We ran PET-OMAD-S (machine-learned potential) on BeMgSn2As4 in I-42m (remark: without LO-TO splitting) and found that its top zone-centre optical mode is 500 cm^-1.
When Mn2Pb3Se2Te3 in R3m is calculated with r2SCAN+rVV10 (remark: not the ground state), the heat of formation is -0.57 eV/atom.
When PtSi3C3Sn in Pm is calculated with rSCAN (remark: doubtful: it includes the strain energy of another functional's geometry), the heat of formation is 0.13 eV/atom.
When HfRuI2Br4 in C2/m is calculated with PET-MAD-S 1.6+D3(BJ) (machine-learned potential), the heat of formation is -1.22 eV/atom.
When Hf2Zr4Ni3Ru3 in I4/mmm is calculated with PBEsol, the volume is 16.4 Å3/atom.
When intermetallic TiAgAl in P63/mmc is calculated with LDA, the density of states within about 0.2 eV of the Fermi energy is 0.973 states/eV per atom.
When RbPtO6I in P312 is calculated with r2SCAN, the lowest zone-center optical phonon frequency (negative if imaginary) is 68.95 cm^-1, the mean clamped-ion dielectric constant is 3.701, the long-wavelength refractive index n∞ averaged over polarisation directions is 1.924 and the birefringence (ne − no) is -0.522.
We ran r2SCAN+rVV10 on MoMn3Ge2C2 in P3m1 and found that its volume is 11.6 Å3/atom.
We ran r2SCAN on lime (CaO) and found that its max. Γ phonon freq. (computed cell) is 401.8 cm^-1.
When intermetallic V3W5 in P4/mmm is calculated with HSE06, the calculated bandgap is 0.00 eV.
We ran LDA on thallium tin bromide (TlSnBr3) in R-3 (remark: doubtful: it relaxed to a cell whose proportions differ from the given one's by over 8%) and found that its heat of formation is -1.01 eV/atom.
As measured, LiInS2 (Pna21) has a refractive index of 2.0319 (single crystal, at 10000 nm, least principal value, as-grown). We ran PBEsol on lithium indium sulfide (LiInS2) in I41/amd and found that its lowest zone-center optical phonon frequency (negative if imaginary) is 61.52 cm^-1, its mean clamped-ion dielectric constant is 7.943 and its long-wavelength refractive index n∞ averaged over polarisation directions is 2.818.
We ran HSE06 on ZrNbAs in I4/mmm and found that its calculated bandgap is 0.00 eV.
We ran AM05 on LuScAsTe in R3m and found that its density of states within about 0.2 eV of the Fermi energy is 0.479 states/eV per atom and its average Fermi velocity is 3.970 10⁵ m/s.
We ran SG4 on intermetallic TaRuCo in P63/mmc and found that its lowest zone-center optical phonon frequency (negative if imaginary) is 89.62 cm^-1.
We ran PBEsol on Cs2CaCl2I2 in I4/mmm (+1.5% uniaxial strain along [100]) and found that its strain energy is 0.896 meV/atom and its stress along the uniaxial loading direction (positive for tension) is 0.477 GPa.